First-principles data

| Compound | Theory | Remark | Valence band step from ZnS to ZnGeP2 [eV] | Conduction band step from ZnS to ZnGeP2 [eV] |
|---|---|---|---|---|
| ZnGeP2(110) [I-42d]/ZnS(110) [F-43m] interface | r2SCAN+rVV10 | not checked against measurements | 1.10 | -0.21 |